Computed values

insertion reaction IrCl3 + SiH2 → Ir(SiH2Cl)Cl2 in the gas phase by ωB97X-D3(BJ) -> Hirshfeld charge on the Ir in the product 0.16 e, Hirshfeld charge on the Si in the product 0.27 e
gas-phase oxidative addition Ir(acac)(cod) + NH3 → IrH(acac)(NH2)(cod), acac: acetylacetonate, cod: 1,5-cyclooctadiene by ωB97X-D3(BJ) (remark: a species has a lower, rearranged form) -> Hirshfeld charge on the Ir in the product 0.32 e
the gas-phase oxidative addition Ir(acac)(CO)2 + SiH2Cl2 → Ir(SiH2Cl)(acac)Cl(CO)2, acac: acetylacetonate by ωB97X-D3(BJ) -> Hirshfeld charge on the Ir in the product 0.20 e
gas-phase oxidative addition Ir(EtCp) + HI → IrH(EtCp)I by ωB97X-D3(BJ) -> Hirshfeld charge on the Ir in the product 0.09 e